Computed values

Formula & Space group & System & Functional & Remark & Result \\
\hline
AgCuMgSnTe$_4$ & I$\bar{4}$, tetragonal & +2% [001] uniaxial strain & PBEsol & - & lowest optical phonon at the zone centre (negative if imaginary) 35.30 cm⁻¹ \\
NaLuO$_2$ (sodium lutetium oxide) & P6$_3$/mmc, hexagonal & at 2 gigapascals & N12 & without LO-TO splitting & top optical phonon 520 cm-1 \\
LiBaAlSb2 & I-4m2 & - & LDA & - & energy of formation -0.7 eV/atom \\
MoIr$_7$ intermetallic & Fm$\bar{3}$m, cubic & - & SevenNet-0 (machine-learned potential) & - & shear modulus (Hill average) 80.54 GPa; Young's modulus (Hill average) 223.0 GPa; elastic constant C11 385.4 GPa; elastic constant C12 290.2 GPa; elastic constant C44 114.6 GPa; Poisson's ratio (Hill average) 0.385 \\